First-principles data

crystal  space group  method  result
Fr2KGdI6  Fm-3m  r²SCAN+rVV10  mean Bader basin volume (Fr) 52.3 Å³; mean Bader basin volume (K) 19.9 Å³; mean Bader basin volume (Gd) 17.8 Å³; mean Bader basin volume (I) 57.8 Å³
Na2CrU2Se6  C2/m  r²SCAN+rVV10  net magnetic moment 0.73 μB per atom
Y(SeO<sub>3</sub>)Cl  Pnma  r²SCAN  field gradient Vzz (Y) -5.92 ×10²¹ V/m²; field gradient's asymmetry (Y) 0.43; field gradient Vzz (Se) -36.0 ×10²¹ V/m²; field gradient's asymmetry (Se) 0.17; field gradient Vzz (Cl) 5.50 ×10²¹ V/m²; field gradient's asymmetry (Cl) 0.33
Gd<sub>2</sub>BiAuO<sub>6</sub>  P-1  HSE  calculated least direct gap 1.79 eV; calculated band gap with spin-orbit coupling 1.71 eV
Ag2HgSiSe2S2  C2  r²SCAN  electrons per atom (filled shells, Ag 4d) 9.8; band centre from the valence band top (filled shells, Ag 4d) -3.26 eV; electrons per atom (filled shells, Hg 5d) 10; band centre from the valence band top (filled shells, Hg 5d) -6.84 eV; electrons per atom (filled shells, Si 3p) 2.2; electrons per atom (filled shells, Se 4p) 4.7
HfVN  P4/nmm  r²SCAN  permittivity at 633 nm (ε1) 4.3; permittivity at 633 nm (ε2) 12
Y2Ir4AlGe3  P-4m2  r²SCAN  absorption of a small sphere in water (400 to 700 nm) 17 μm²/μm³; absorption of a small sphere in water (700 to 1350 nm) 6.4 μm²/μm³
TlInMo<sub>2</sub>O<sub>8</sub>  Pnma  r²SCAN+SOC  valence spin splitting 0.00 meV; valence spin splitting coefficient α 0.00 eV Å; conduction spin splitting 0.00 meV; conduction spin splitting coefficient α 0.00 eV Å
W<sub>2</sub>Rh<sub>9</sub>Cu  P4/mmm  r²SCAN  electrons per atom (filled shells, W 5d) 4.7; band centre from the Fermi level (filled shells, W 5d) -3.66 eV; electrons per atom (filled shells, Rh 4d) 8.2; band centre from the Fermi level (filled shells, Rh 4d) -3.14 eV; electrons per atom (filled shells, Cu 3d) 9.7; band centre from the Fermi level (filled shells, Cu 3d) -2.56 eV
NaLi2IrCl6  R3  r²SCAN  calculated least direct gap with spin-orbit coupling 2.33 eV
Mg<sub>5</sub>Ga<sub>5</sub>Al<sub>2</sub>  C2/m  r²SCAN  resistivity times mean free path along worst axis 12.4 ×10⁻¹⁶ Ω m²
VO<sub>2</sub>Te  C2/m  r²SCAN+U  net magnetic moment 0.59 μB per atom